LiBF4 (lithium tetrafluoroborate) in Cmcm / r2SCAN / D_calc: 2.59 g/cm^3 / energy above the convex hull of competing phases: -80 meV/atom / cohesion energy: 5.06 eV per atom [observed: LiBF4 (orthorhombic): density 1.967 g/cm³]
Sr2(BH4)I3 in Pm / LDA / D_calc: 4.01 g/cm^3
PbGe2S3 in Cmc2_1 / vdW-DF3-opt2 / D_calc: 5.51 g/cm^3 / energy above the convex hull of competing phases: 30 meV/atom
LaSI (lanthanum sulfide iodide) in Pbca / r²SCAN+rVV10 / D_calc: 5.19 g/cm^3 / energy above the convex hull of competing phases: -17 meV/atom / cohesion energy: 5.14 eV per atom [observed: density 5.18 g/cm³ (orthorhombic, X-ray density)]
CaCuZnP2 in P3m1 / r2SCAN / D_calc: 4.24 g/cm^3 / energy above the convex hull of competing phases: 68 meV/atom / cohesion energy: 3.54 eV per atom / electronic DOS g(E_F): 0.37 per eV per atom
RbPt2B2 in C2/m / r2SCAN / D_calc: 7.80 g/cm^3 / energy above the convex hull of competing phases: -211 meV/atom / cohesion energy: 5.33 eV per atom / electronic DOS g(E_F): 0.18 per eV per atom
Pd2Cu3Zn4In in R-3m / r2SCAN / D_calc: 9.29 g/cm^3 / cohesion energy: 3.06 eV per atom / electronic DOS g(E_F): 0.286 per eV per atom
LiTiPdIn in F-43m / r2SCAN / D_calc: 7.23 g/cm^3 / energy above the convex hull of competing phases: -22 meV/atom / cohesion energy: 3.71 eV per atom
PbSnW2O8 in C2 / r²SCAN+rVV10 / D_calc: 7.75 g/cm^3 / cohesion energy: 5.89 eV per atom
LiRh2Sb in Fm-3m / r2SCAN / D_calc: 9.60 g/cm^3 / energy above the convex hull of competing phases: -93 meV/atom / cohesion energy: 4.35 eV per atom / electronic DOS g(E_F): 0.42 per eV per atom
YZn2Al6P8 in P3m1 / r2SCAN / D_calc: 3.08 g/cm^3 / energy above the convex hull of competing phases: 60 meV/atom / cohesion energy: 4.01 eV per atom / electronic DOS g(E_F): 0.07 per eV per atom
W3O6(BO3)2 in P31m / r2SCAN / D_calc: 5.24 g/cm^3 / energy above the convex hull of competing phases: 43 meV/atom / cohesion energy: 6.48 eV per atom
Rb2Li2HfSe4 in P4_2/mcm / r2SCAN / D_calc: 4.18 g/cm^3 / energy above the convex hull of competing phases: 18 meV/atom / cohesion energy: 3.86 eV per atom
ordered CuGaTe1.5Se0.5 in C2 / r2SCAN / D_calc: 5.84 g/cm^3 / energy above the convex hull of competing phases: 12 meV/atom / cohesion energy: 3.24 eV per atom
LiSn2S4 in C2/m / r2SCAN / D_calc: 4.04 g/cm^3 / energy above the convex hull of competing phases: 81 meV/atom / cohesion energy: 3.50 eV per atom / electronic DOS g(E_F): 0.34 per eV per atom
PtGe2 (platinum digermanide) in Pnnm / r2SCAN / D_calc: 10.58 g/cm^3 / electronic DOS g(E_F): 0.34 per eV per atom